DFT results

| Formula | Symmetry | Case | Functional | Result |
|---|---|---|---|---|
| (010)-oriented Sn2PbSi surface | P2_1/m, No. 11 | 8.9 Å film | r²SCAN | work function 4.6 eV |
| SnGe7 | R3m | Bi substituting for Sn, 1 in 4 | PBEsol | substitution energy 0.8 eV |